First-principles data

TiRhCoGa (I4̄m2) by HISS → electronic density of states near the Fermi level (within about 0.4 eV) 0.229 states/eV per atom, maximum local spin moment 1.705 μ_B
Sr₂RuAlO₆ (Fm3̄m), ε_biax = +2% in the (001) plane, all other strains zero by GGA-PBEsol (remark: not the ground state) → electronic density of states near the Fermi level (within about 0.2 eV) 0.266 states/eV per atom, spin polarisation near the Fermi level 14.65 %, maximum local spin moment 1.293 μ_B, total energy per atom referenced to zero strain 10.53 meV/atom, average in-plane normal stress (+ tensile, − compressive) 7.385 GPa